First-principles data

rev-vdW-DF2 gives WF6 on the clean W-terminated WC(0001) surface (molecularly adsorbed at 1.14 per nm²) (remark: at best metastable, as a reacted form is lower in r2SCAN+rVV10) a shortest bond from adsorbate F to surface W of 2.11 Å.